First-principles data

The reaction GeH4 → GeH3* + H* (with the H going to the surface's O) on amorphous HfO2 with 6.7 OH per nm² (1.19 nm² cell) was studied in r²SCAN+rVV10 (remark: one patch of a glass that a learned potential made; other bonds change too), where its H-O distance at the transition state (a bond that the reaction forms) equals 1.24 Å, its Ge-Hf distance at the transition state (a bond that the reaction forms) equals 3.25 Å, its Ge-H distance at the transition state (a bond that the reaction breaks) equals 1.86 Å and its lower bound on the transition state's imaginary frequency equals 866 cm-1.
Within r²SCAN+rVV10, the reaction OH* + tBuCOOH → O2CtBu* + H2O (tBuCOOH = pivalic acid) on a-SiO2 slab with 4.1 surface OH per nm² (simulation cell cross-section 1.45 nm²) (remark: one patch of a glass that a learned potential made; the saddle covers only part of the step; the slab has a lower form) is found to have a H-O distance at the transition state (a bond that the reaction forms) of 1.47 Å, a Si-O distance at the transition state (a bond that the reaction forms) of 1.99 Å, a O-H distance at the transition state (a bond that the reaction breaks) of 1.03 Å, a Si-O distance at the transition state (a bond that the reaction breaks) of 1.71 Å, a lower bound on the transition state's imaginary frequency of 55 cm-1 and a zero-point correction to the transition-state energy (relative to the separated reactants) of 0.04 eV.
The reaction O-H* + MoO2Cl2 → O-MoOCl2(OH)* on a-Ta2O5 slab with 4.7 surface OH per nm² (simulation cell cross-section 1.27 nm²) was studied in r²SCAN+rVV10 (remark: one patch of a glass that a learned potential made; other bonds change too; the slab has a lower form), where its H-O distance at the transition state (a bond that the reaction forms) equals 1.13 Å, its Mo-O distance at the transition state (a bond that the reaction forms) equals 1.84 Å, its O-H distance at the transition state (a bond that the reaction breaks) equals 1.26 Å and its lower bound on the transition state's imaginary frequency equals 342 cm-1.
Within r²SCAN+rVV10, the reaction C5H10F3OSi* + H* → C5H11F3OSi at a full inhibitor layer of (dimethylamino)dimethyl(3,3,3-trifluoropropyl)silane (bound by SiMe2(C2H4CF3)(NMe2) + H* → SiC5H10F3* + C2H7N; 1.8 per nm²) on a-Al2O3 slab with 7.2 surface OH per nm² (simulation cell cross-section 1.11 nm²) (remark: one patch of a glass that a learned potential made; the slab has a lower form) is found to have a H-O distance at the transition state (a bond that the reaction forms) of 1.09 Å, a O-H distance at the transition state (a bond that the reaction breaks) of 1.47 Å, a O-Al distance at the transition state (a bond that the reaction breaks) of 1.88 Å, a lower bound on the transition state's imaginary frequency of 416 cm-1 and a zero-point correction to the activation barrier of -0.07 eV.